DFT results

orthorhombic lanthanum bismuth indium oxide La2BiInO7 (Imma) by r2SCAN → La root mean square displacement (1D RMSD) at 0 K 0.034 angstrom, Bi root mean square displacement (1D RMSD) at 0 K 0.026 angstrom, In root mean square displacement (1D RMSD) at 0 K 0.032 angstrom, O root mean square displacement (1D RMSD) at 0 K 0.058 angstrom
Ba6ZrS8 (Fm-3m), electrons by r2SCAN with spin–orbit coupling → Seebeck coefficient at 600 K and a carrier concentration of 1e+18 cm⁻³ -642 μV/K, Seebeck coefficient at 600 K and a carrier concentration of 1e+19 cm⁻³ -444 μV/K, Seebeck coefficient at 600 K and a carrier concentration of 1e+20 cm⁻³ -251 μV/K, Seebeck coefficient at 600 K and a carrier concentration of 1e+21 cm⁻³ -89 μV/K